transition-state theory on r²SCAN+rVV10 run on clean (110) surface of molybdenum, reaction [C5H4N]* + Ru(EtCp)2 → EtCp* + [C5H4N]Ru(EtCp)* (Ru(EtCp)2 = bis(ethylcyclopentadienyl)ruthenium) at a full inhibitor layer of pyridine (bound by pyridine → C5H4N* + ½ H2; 4.6 per nm²), less one molecule per cell,, A = 1.54 nm², P = 10 Pa (remark: not checked against measurements; from a constrained structure, not a true saddle; with estimated vibrations) finished: log10 of the prefactor of the reaction from the adsorbed state in s⁻¹ at 250 °C = 12.9, decadic logarithm of the rate coefficient in s⁻¹ for reaction out of the adsorbed state at 250 °C = -20.5